Computed values

* monoclinic NbNi2Te2Se (space group #11): r²SCAN+rVV10 density of states within about 0.4 eV of the Fermi energy 0.542 states/eV per atom
* orthorhombic ScFe5Ga7 (space group #44), neutral iron-on-gallium antisite (next to 5 Fe, 5 Ga and 2 Sc), 26-atom cell: DFT (PBEsol) (remark: doubtful: it relaxed to a cell whose proportions differ from the given one's by over 8%) density of states within about 0.4 eV of the Fermi energy 0.632 states/eV per atom, spin polarisation of the electronic states near the Fermi level -16.22 %, net magnetic moment of the simulation cell (spin only) 18.82 μ_B, largest on-site spin moment 2.212 μ_B
* cubic Fe4PtPd (space group #216): HSE12 density of states within about 0.4 eV of the Fermi energy 0.314 states/eV per atom, spin polarisation of the electronic states near the Fermi level -38.08 %, largest on-site spin moment 3.098 μ_B
* trigonal MoN (space group #156), zinc substitutional on molybdenum, 1 in 18: DFT (PBEsol) density of states within about 0.4 eV of the Fermi energy 0.497 states/eV per atom
* TiAl2 (space group P63/mmc): hybrid DFT (HSE06) density of states within about 0.4 eV of the Fermi energy 0.276 states/eV per atom
* rhombohedral Sc8SiAs3Te4 (space group #166), iodine substitutional on tellurium (site 1 of 2), 1 in 8: DFT (LDA) density of states within about 0.4 eV of the Fermi energy 0.456 states/eV per atom
* tetragonal Y2SiS (space group #141), chlorine substitutional on sulfur, 10% Cl: DFT (r2SCAN) density of states within about 0.4 eV of the Fermi energy 0.171 states/eV per atom
* tetragonal Ba7BiSb2O2 (space group #139): r²SCAN+D3(BJ) density of states within about 0.4 eV of the Fermi energy 0.479 states/eV per atom